DFT results

When a carbon–vacancy defect pair (C_{As}–v_{As}) in GaAs (overall spin moment 1 μB when the defect charge is +1, 0 μB when it is 0) is calculated with HISS (remark: one charge is never the lowest (negative U); other motions may carry the capture; one vibration describes it poorly; from an extrapolated curve; such barriers missed their lab check, and real ones can be far lower), the Marcus capture barrier (electron capture at charge +1) is 0.10 eV. We ran DFT (r2SCAN) on a tungsten atom occupying a silicon lattice site (W_{Si}) in 3C-SiC (overall spin moment 1 μB when the defect charge is +1, 2 μB when it is 0) (remark: such barriers missed their lab check, and real ones can be far lower) and found that its Marcus capture barrier (electron capture at charge +1) is 0.00 eV and its Marcus capture barrier (hole capture at charge 0) is 1.08 eV.